{"formula": "Ta2CB", "sg": "P-3m1", "xc": "DFT-PBEsol", "elastic constant C33 [GPa]": 575.0, "elastic constant C44 [GPa]": 115.8, "Poisson's ratio from the Hill-averaged bulk and shear moduli": 0.298, "isotropic aggregate V_P [km s⁻¹]": 5.786, "S-wave velocity of the polycrystalline material [km s⁻¹]": 3.103, "Debye temperature Θ_D from the average sound velocity [K]": 448.7}
{"formula": "Ta2Ru3IrAl2", "sg": "P4mm", "xc": "DFT-PBEsol", "elastic constant C33 [GPa]": 315.7, "elastic constant C44 [GPa]": 122.9, "Poisson's ratio from the Hill-averaged bulk and shear moduli": 0.346, "isotropic aggregate V_P [km s⁻¹]": 5.259, "S-wave velocity of the polycrystalline material [km s⁻¹]": 2.554, "Debye temperature Θ_D from the average sound velocity [K]": 351.1}